- MgCdS₂ (I4̄2d): r2SCAN meta-GGA V/N 24 Å³ per atom
- Sc₃AgGa₂ (P4/mmm): PET-OMat-S (machine-learned potential) (remark: doubtful: it relaxed to a cell whose proportions differ from the given one's by over 8%) V/N 19 Å³ per atom